{"compound": "cubic InP", "space_group": "F-43m", "system": "(112) APB, after in-plane rigid-body translation from the ideal structure, average of two inequivalent boundaries", "method": "r2SCAN", "expansion normal to the fault [Å]": -0.012}
{"compound": "hexagonal SiC", "space_group": "P6_3mc", "system": "single Shockley stacking fault (1SSF) (4,2) on the (0001) plane, 6H, Zhdanov sequence towards the Si face, in-plane biaxial tension, strain 2%", "method": "r2SCAN", "expansion normal to the fault [Å]": 0.00, "step in an electron's potential energy across the fault (going towards the cation face) [eV]": -0.002}
{"compound": "intrinsic stacking fault on (111) in a random diamond-cubic Ge0.75Sn0.25 alloy", "system": "neglecting segregation", "method": "r2SCAN", "expansion normal to the fault [Å]": 0.03}
{"compound": "cubic ZnTe", "space_group": "F-43m", "system": "(111) CTB, rotational twin, under 2% in-plane biaxial compression", "method": "r2SCAN", "expansion normal to the fault [Å]": 0.012, "step in an electron's potential energy across the fault (going towards the cation face) [eV]": -0.013}
{"compound": "cubic W", "space_group": "Im-3m", "system": "slip of u = 0.5b, with b = 1/2[1-11], on the (110) plane, short supercell", "method": "r2SCAN", "remark": "rough", "expansion normal to the fault [Å]": 0.19}
{"compound": "cubic Pd", "space_group": "Fm-3m", "system": "(111) CTB", "method": "r2SCAN", "remark": "rough", "expansion normal to the fault [Å]": 0.02}
{"compound": "hexagonal GaN", "space_group": "P6_3mc", "system": "IDB*-type inversion domain boundary on the (10-10) plane, normal strain of −3% across the plane (negative = compressive), σ⊥ held at the resulting value and its work included", "method": "r2SCAN", "expansion normal to the fault [Å]": 0.037}
{"compound": "Cu3Au", "space_group": "Pm-3m", "system": "antiphase boundary on (001), with a shift of 1/2[110]", "method": "r2SCAN", "remark": "rough", "expansion normal to the fault [Å]": 0.02}
{"compound": "ZnSe", "space_group": "F-43m", "system": "coherent twin boundary on (111), a rotation twin, under 2% compressive biaxial strain in the plane", "method": "r2SCAN", "expansion normal to the fault [Å]": 0.009, "step in an electron's potential energy across the fault (going towards the cation face) [eV]": -0.001}
{"compound": "the intrinsic stacking fault on (111) in a random fcc Ag0.917Zn0.083 alloy", "system": "without segregation", "method": "r2SCAN", "remark": "rough", "expansion normal to the fault [Å]": -0.03}
{"compound": "(111) generalized stacking fault at the midpoint of the 1/6[11-2] shear in an fcc Cu0.5Pt0.5 random solid solution", "system": "neglecting segregation", "method": "r2SCAN", "remark": "rough", "expansion normal to the fault [Å]": 0.06}
{"compound": "cubic AlAs", "space_group": "F-43m", "system": "(111) CTB, rotation twin, stretched 3% perpendicular to the twin plane, work against the corresponding constant stress counted", "method": "r2SCAN", "expansion normal to the fault [Å]": 0.008, "step in an electron's potential energy across the fault (going towards the cation face) [eV]": 0.017}
{"compound": "hexagonal Re", "space_group": "P6_3/mmc", "system": "(0001) lamella of four cubic-stacked layers, both interfaces combined", "method": "r2SCAN", "remark": "rough", "expansion normal to the fault [Å]": 0.04}
{"compound": "the midpoint of the slip by 1/2[1-11] on (110) in a random bcc W0.833Re0.167 alloy", "system": "without segregation", "method": "r2SCAN", "remark": "rough", "expansion normal to the fault [Å]": 0.17}
{"compound": "hexagonal BeO", "space_group": "P6_3mc", "system": "(0001) I1 intrinsic stacking fault, ε∥ = −2% (biaxial, in-plane, tension positive)", "method": "r2SCAN", "expansion normal to the fault [Å]": 0.005, "step in an electron's potential energy across the fault (going towards the cation face) [eV]": -0.100}
{"compound": "cubic GaP", "space_group": "F-43m", "system": "(111) CTB, rotational twin, under 2% in-plane biaxial compression", "method": "r2SCAN", "expansion normal to the fault [Å]": 0.011, "step in an electron's potential energy across the fault (going towards the cation face) [eV]": -0.011}
{"compound": "BN", "space_group": "P63mc", "system": "prismatic stacking fault on (11-20), with a shift of 1/2[1-101]", "method": "r2SCAN", "expansion normal to the fault [Å]": 0.108}
{"compound": "tetragonal MoSi2", "space_group": "I4/mmm", "system": "stacking fault in the (110) plane, fault vector 1/4[1-11], 2% in-plane biaxial compressive strain", "method": "r2SCAN", "remark": "rough", "expansion normal to the fault [Å]": -0.05}
{"compound": "cubic BAs", "space_group": "F-43m", "system": "(111) CTB, rotational twin, free-hole concentration 10×10²⁰ cm⁻³", "method": "r2SCAN", "expansion normal to the fault [Å]": 0.023}
{"compound": "hexagonal CdSe", "space_group": "P6_3mc", "system": "(0001) I1 intrinsic stacking fault", "method": "r2SCAN", "expansion normal to the fault [Å]": 0.003, "step in an electron's potential energy across the fault (going towards the cation face) [eV]": -0.027}
{"compound": "intrinsic SF on (111) in a disordered face-centred cubic Cu0.833Ga0.167 alloy", "system": "neglecting segregation", "method": "r2SCAN", "remark": "rough", "expansion normal to the fault [Å]": 0.00}
{"compound": "cubic C", "space_group": "Fd-3m", "system": "(111) ISF", "method": "r2SCAN", "expansion normal to the fault [Å]": 0.058}
{"compound": "I2 intrinsic stacking fault on (0001) in a random hcp Ru0.667W0.333 alloy", "system": "neglecting segregation", "method": "r2SCAN", "remark": "rough", "expansion normal to the fault [Å]": 0.04}
{"compound": "cubic Si", "space_group": "Fd-3m", "system": "(111) ISF, 2% in-plane biaxial tension (strain)", "method": "r2SCAN", "expansion normal to the fault [Å]": 0.055}